DFT-r2SCAN gives cubic La2BeCrO6 [Fm-3m, #225] a calculated minimum direct energy gap of 0.20 eV.

DFT-HSE06 gives cubic MgIr2Se4 [Fd-3m, #227] a calculated minimum direct energy gap of 1.91 eV.

HSEsol gives hexagonal RbCdSb [P63/mmc, #194] a calculated minimum direct energy gap of 0.72 eV, a ρ of 4.88 g/cc and a formation energy ΔEcp relative to the most competing phases of 15 meV per atom.

PBE0 gives orthorhombic NaLi2AlF6 [Iba2, #45] a calculated minimum direct energy gap of 10.36 eV, a ρ of 2.65 g/cc and a formation energy ΔEcp relative to the most competing phases of 14 meV per atom.